DFT results

We ran r2SCAN+rVV10 on the nonpolar orthorhombic Pbcn polymorph of Hf0.5Zr0.5O2 at an Te cation fraction of 3.12% (σ = 0, single SQS configuration, Zr16Hf15TeO64) (remark: not checked against measurements) and found that its ΔE relative to the polar Pca2_1 phase is 91.3 meV per formula unit.

When the As + Se system (two neutral atoms in free space) (lowest state found, E(AB) − E(A) − E(B)) is calculated with scalar-relativistic Hartree-Fock (remark: not checked against measurements), the interaction energy ΔE_int at 0.6 Å is 1018.7 eV, the interaction energy ΔE_int at 0.7 Å is 571.6 eV, the interaction energy ΔE_int at 0.8 Å is 328.8 eV, the interaction energy ΔE_int at 0.9 Å is 200.2 eV, the interaction energy ΔE_int at 1 Å is 127.5 eV and the interaction energy ΔE_int at 1.1 Å is 83.29 eV.

When the reaction Zn* + F* + CH4(g) → Zn(CH3)* + HF(g) at the added Zn atom (originally bonded to 5 F) on ZnF2(110) with one added ZnF2 unit (simulation cell with a 1.65 nm² cross-section parallel to the surface) is calculated with rev-vdW-DF2//r2SCAN+rVV10 (remark: not checked against measurements), the reaction energy of the ligand's uptake is 0.96 eV.

When a Zn atom (bonded to 4 O at 1.93 to 2.02 Å) (the lower in coupling of 2 such) in underdense amorphous InGaZnO4 of density 5.24 g/cm³ (defect-free quenched configuration #8) is calculated with LAK on r2SCAN geometries (remark: such values missed their lab check; a learned potential made the glass), the ⁶⁷Zn quadrupolar coupling constant C_Q is -22.7 MHz.

When CH3 adsorbed on N-terminated ε-TaN(10-11) is calculated with RPBE//rev-vdW-DF2 (remark: the same calculation in rev-vdW-DF2 missed its lab check), the E_ad (negative = bound) is -2.31 eV and the formation energy relative to CH4(g) and H2(g) is 0.06 eV.

When polar orthorhombic (Pca21) ZrO2 with Si on 3.12% of the cation sites (stress-free, one quasi-random Zr31SiO64 cell, single domain, axis 1 the long one and 3 along the polarization as counted from fluorite) is calculated with r2SCAN+rVV10 (remark: not checked against measurements), the 33 component of the piezoelectric strain tensor d is -2.9 pm/V, the 31 component of the piezoelectric strain tensor d is -4.0 pm/V, the 32 component of the piezoelectric strain tensor d is -3.4 pm/V, the 15 component of the piezoelectric strain tensor d is -5.5 pm/V, the 24 component of the piezoelectric strain tensor d is 12.9 pm/V and the film piezoelectric modulus d33,f under substrate clamping, along c is -4.96 pm/V.

When the band of the rock of NH2 bonded to Si (6 modes per cell) on β-Si3N4(10-10) functionalized with NH2 at 4.5/nm² and NH at 4.5/nm² (cell covering 1.3 square nanometres) is calculated with r2SCAN+rVV10 (remark: such values missed their lab check in r2SCAN+rVV10), the mean harmonic wavenumber weighted by IR intensity is 945 cm-1 and the harmonic frequency with H replaced by D is 731 cm-1.

When the gas-phase reaction SiH3(iBu) → SiH4 + Me2C=CH2 is calculated with CCSD(T)//PBE0-D3(BJ) (remark: not checked against measurements), the ΔH‡ (298 K), one step is 301.5 kJ mol⁻¹.

We ran r2SCAN+rVV10 on an N atom (in C8H24N4Ta; bonded to 2 C and Ta; one of 3 alike) of reacted Ta(NMe2)5 (split into C6H18N3Ta (on Si) and 2 × C2H6N (on Si)) on clean (100) surface of silicon with p(2×2) ordering of buckled dimers (adsorbate coverage of 0.85 per nm²) (remark: other products may be lower) and found that its smallest bonded N–C distance is 1.44 Å, its N-C bond length (max) is 1.45 Å, its N–Ta bond length is 1.94 Å and its z coordinate relative to the highest non-hydrogen atom of the slab without adsorbate is 2.6 Å.

We ran rev-vdW-DF2 on the band of the O-H stretch of OH bonded to Hf (one mode per cell) at the reacting site before the step O-H* + SiMe3Cl → O-SiMe3* + HCl on hydroxylated m-HfO2(-111) surface (OH coverage: 2.3 nm⁻² terminal, 2.3 nm⁻² bridging) (cell covering 1.3 square nanometres) (remark: such values missed their lab check in r2SCAN+rVV10) and found that its ν̃_harm is 3684 cm-1.

When the gas-phase dissociative electron attachment e⁻ + SnMe3(acac) → SnMe2(acac) + CH3⁻ (acac: acetylacetonato) is calculated with r2SCAN-D4//ωB97X-D3(BJ) (remark: not checked against measurements), the thermodynamic threshold (T = 0 K) is 2.64 eV.

We ran r2SCAN+rVV10//rev-vdW-DF2 on the elementary step N2H4* → 2 NH2* over Rh(111) in the presence of 1.9 coadsorbed acac ligands per nm² (1.57 nm² cell, acac: acetylacetonate) (remark: the same calculation in rev-vdW-DF2 missed its lab check on clean surfaces' barriers; the slab's lower magnetic state isn't used; the clean surface's cell may differ in width) and found that its change in transition-state energy from the clean surface, with both energies relative to the gas is -0.19 eV.

When the removal of one surface atom as AlF3(g) on initially bare amorphous Al2O3, after adsorbing 9.9 HF per nm² (1.11 nm² cell) is calculated with rev-vdW-DF2//r2SCAN+rVV10 (remark: not checked against measurements; a rebuilt layer, which a real surface needn't reach; an upper bound; one patch of a glass that a learned potential made; the slab may be too thin), the lowest removal energy found among the sites, with any ligands supplied by the surface is 4.08 eV.

When the reaction Ru(tmm)(CO)3 → Ru(tmm)(CO)2* + CO (Ru(tmm)(CO)3 = tricarbonyl(trimethylenemethane)ruthenium) on Cl-covered α-cristobalite SiO2(101) (Cl coverage 4.9 nm⁻²) (cell footprint 1.63 nm²) is calculated with HSE06-D3(BJ)//r2SCAN+rVV10 (remark: r2SCAN+rVV10 missed its lab check on barriers), the activation energy E_a referenced to the adsorbed state is 1.82 eV and the transition-state energy relative to the separated reactants is 1.32 eV.

We ran HSE06 on hydrogen interstitial near the heterointerface of an amorphous HfO2 film on amorphous InGa3Zn2O8 (amorphous HfO2 layer, 6.0 Å away from interface 2, bonded to 1 oxygen when the charge is +1 and to 2 hafnium when it is -1) (remark: one site in one model) and found that its net magnetic moment (spin only) in charge state 0 is 1 μ_B, its shortest interatomic distance from the H atom to a bonded neighbour, Hf, charge state 0 is 2.309 Å, its IAO charge of the H atom, charge state 0 is 0.02 e and its Hirshfeld spin moment of the H atom carrying the most spin, charge state 0 is 0.41 μ_B.

We ran r2SCAN+rVV10 on Al0.67Sc0.33N, layered hexagonal, buckling suppressed by constraint, Si dopant on 18.8% and compensating V_cation on 6.25% of cation sites (σ = 0, single SQS configuration, Al20Sc16Si9N48) and found that its average volume per cation is 21.42 Å³ and its c/a axial ratio is 1.276.